Simulation summary

Mn substituted on the Al site at the Al3Sc (L1₂) Σ11 (113)[1-10] symmetric tilt boundary (solute concentration per unit boundary area: 0.9 nm⁻²) was studied in LDA, where its manganese solute magnetic moment equals 3.00 Bohr magnetons.